Simulation summary

When InGa2Te2Se (space group Cm) (+3% biaxial strain in the (001) plane, other dimensions held) is calculated with rVV10, the strain energy Es is 10.14 meV/atom and the average in-plane normal stress (+ tensile, − compressive) is 1.551 GPa.
We ran BEEF-vdW on AuCuIn4 (space group P4/mmm) and found that its average DOS within approximately ±0.4 eV of the Fermi level is 0.377 states/eV per atom.